| formula | symmetry | lab value | method | result |
|---|---|---|---|---|
| CdCa2O2Cl2 | C2/m, No. 12 | - | r²SCAN | electron DOS mass m_de 0.48 m0; 300 K effective density of conduction-band states N_C 8.5e+18 per cm³; energy separation to the next conduction band 2.68 eV; effective hole mass 3.1 m0; valence band DOS mass 7.4 m0; valence band effective density of states N_v at room temperature 5e+20 per cm³ |
| C8H14K2O12 | P21/c, No. 14 | - | r2SCAN+rVV10 | electron DOS mass m_de 17 m0; 300 K effective density of conduction-band states N_C 1.8e+21 per cm³; energy separation to the next conduction band 0.00 eV; effective hole mass 8.9 m0; valence band DOS mass 8.6 m0; valence band effective density of states N_v at room temperature 6.3e+20 per cm³ |
| Cu2BaGe2O7 | Pnma, No. 62 | - | r²SCAN | electron DOS mass m_de 9.3 m0; 300 K effective density of conduction-band states N_C 7.1e+20 per cm³; E(next same-spin CB) − E(lowest CB) 0.00 eV; effective hole mass 10 m0; valence band DOS mass 14 m0; valence band effective density of states N_v at room temperature 1.3e+21 per cm³ |
| C13H18O6 | C2, No. 5 | - | r2SCAN+rVV10 | electron DOS mass m_de 11 m0; 300 K effective density of conduction-band states N_C 9.4e+20 per cm³; energy separation to the next conduction band 0.13 eV; effective hole mass 5.9 m0; valence band DOS mass 7.1 m0; valence band effective density of states N_v at room temperature 4.7e+20 per cm³ |
| PaSc2Na2S6 | C2/m, No. 12 | - | r²SCAN | electron DOS mass m_de 1.8 m0; 300 K effective density of conduction-band states N_C 5.8e+19 per cm³; E(next same-spin CB) − E(lowest CB) 0.11 eV; spin splitting between the conduction band edges 0.09 eV; effective hole mass 25 m0; valence band DOS mass 9.4 m0 |
| NpMg2Rb3S6 | C2/m, No. 12 | - | r2SCAN+rVV10 | electron DOS mass m_de 8.5 m0; 300 K effective density of conduction-band states N_C 6.2e+20 per cm³; E(next same-spin CB) − E(lowest CB) 0.05 eV; effective hole mass 9.3 m0; valence band DOS mass 6.8 m0; valence band effective density of states N_v at room temperature 4.4e+20 per cm³ |
| Cu2BaTe2Se6 | P-1, No. 2 | - | r2SCAN+rVV10 | electron DOS mass m_de 1.3 m0; 300 K effective density of conduction-band states N_C 3.8e+19 per cm³; energy separation to the next conduction band 0.46 eV; effective hole mass 0.32 m0; valence band DOS mass 0.86 m0; valence band effective density of states N_v at room temperature 2e+19 per cm³ |
| C11H8IN3O | P-1, No. 2 | - | r2SCAN+rVV10 | electron DOS mass m_de 10 m0; 300 K effective density of conduction-band states N_C 8e+20 per cm³; energy separation to the next conduction band 0.03 eV; effective hole mass 2.8 m0; valence band DOS mass 8.0 m0; valence band effective density of states N_v at room temperature 5.7e+20 per cm³ |
| Li13P4N10Cl3 | Fm-3m, No. 225 | - | r²SCAN | electron DOS mass m_de 0.68 m0; 300 K effective density of conduction-band states N_C 1.4e+19 per cm³; energy separation to the next conduction band 0.71 eV; effective hole mass 2.5 m0; valence band DOS mass 4.3 m0; valence band effective density of states N_v at room temperature 2.2e+20 per cm³ |
| KGe2V3O9 | P63/mmc | - | r2SCAN+U | electron DOS mass m_de 14 m0; 300 K effective density of conduction-band states N_C 1.4e+21 per cm³; E(next same-spin CB) − E(lowest CB) 0.00 eV; effective hole mass 25 m0; valence band DOS mass 15 m0; valence band effective density of states N_v at room temperature 1.4e+21 per cm³ |
| cadmium telluride (CdTe) | Pmmn, No. 59 | CdTe (zincblende, F-43m): hole mass = 0.75 m_e | r2SCAN+rVV10 | electron DOS mass m_de 0.14 m0; 300 K effective density of conduction-band states N_C 1.2e+18 per cm³; energy separation to the next conduction band 0.57 eV; effective hole mass 0.64 m0; valence band DOS mass 1.0 m0; valence band effective density of states N_v at room temperature 2.7e+19 per cm³ |
| K3SbBr2F6 | C2/m, No. 12 | - | r²SCAN | electron DOS mass m_de 1.1 m0; 300 K effective density of conduction-band states N_C 2.8e+19 per cm³; energy separation to the next conduction band 2.26 eV; effective hole mass 4.6 m0; valence band DOS mass 6.1 m0; valence band effective density of states N_v at room temperature 3.8e+20 per cm³ |
| C3H7ClFN | P21/c | - | r2SCAN+rVV10 | electron DOS mass m_de 4.0 m0; 300 K effective density of conduction-band states N_C 2e+20 per cm³; energy separation to the next conduction band 0.00 eV; effective hole mass 5.2 m0; valence band DOS mass 9.9 m0; valence band effective density of states N_v at room temperature 7.8e+20 per cm³ |
| C4H12Cl3N4O2Rh | P-1 | - | r2SCAN+rVV10 | electron DOS mass m_de 8.7 m0; 300 K effective density of conduction-band states N_C 6.5e+20 per cm³; energy separation to the next conduction band 0.06 eV; effective hole mass 7.2 m0; valence band DOS mass 6.7 m0; valence band effective density of states N_v at room temperature 4.4e+20 per cm³ |
| NpCeK2N4 | P2/m, No. 10 | - | r²SCAN | electron DOS mass m_de 5.2 m0; 300 K effective density of conduction-band states N_C 3e+20 per cm³; E(next same-spin CB) − E(lowest CB) 0.00 eV; effective hole mass 2.9 m0; valence band DOS mass 2.8 m0; valence band effective density of states N_v at room temperature 1.1e+20 per cm³ |
| PuLiKBr5 | C2/c, No. 15 | - | r2SCAN+rVV10 | electron DOS mass m_de 12 m0; 300 K effective density of conduction-band states N_C 1e+21 per cm³; E(next same-spin CB) − E(lowest CB) 0.00 eV; spin splitting between the conduction band edges 1.65 eV; valence band DOS mass 23 m0; valence band effective density of states N_v at room temperature 2.9e+21 per cm³ |